Calculated properties

Ti(N(CH3)2)2(CH3)Cl adsorbed on Al-terminated Al3Ti(110) / rev-vdW-DF2 / shortest Ti-Ti bond length at the adsorbate/surface interface 2.79 angstrom / shortest adsorbate-to-substrate Ti–Al bond distance 2.79 angstrom / shortest adsorbate-to-substrate C–Al bond distance 2.19 angstrom / shortest adsorbate-to-substrate N–Al bond distance 1.98 angstrom / shortest adsorbate-to-substrate Cl–Al bond distance 2.44 angstrom / d(Ti–C) in the adsorbate 2.31 angstrom
Ti(N(CH3)2)2Cl2 adsorbed on Al-terminated γ-TiAl(110) / rev-vdW-DF2 / shortest Ti-Ti bond length at the adsorbate/surface interface 2.81 angstrom / shortest adsorbate-to-substrate Ti–Al bond distance 2.88 angstrom / shortest adsorbate-to-substrate N–Al bond distance 1.96 angstrom / shortest adsorbate-to-substrate Cl–Al bond distance 2.44 angstrom / d(Ti–N) in the adsorbate 2.29 angstrom / d(C–N) in the adsorbate 1.48 angstrom